Simulation summary

C₂H₆N₄Se₂ [P2₁/c], pressure: 3 GPa / rVV10 / volume: 10.2 Å³ per atom
O6 Pb2 Ru1 Ta1 [P4/mmm], pressure: 5 GPa / TM / net moment: 0.10 μB per atom